Computed values

According to DFT (r2SCAN), Co3Ir (#221) (remark: doubtful) has a DOS near EF (about ±0.2 eV) of 0.825 states/eV per atom and a spin polarisation in the vicinity of the Fermi level of -48.06 %.
At the PET-OMat-S (machine-learned potential) level, Ag3Mn3VTe8 (R-3m) shows a frequency of the lowest Γ-point optical mode (negative values denote imaginary frequencies) of 23.83 1/cm.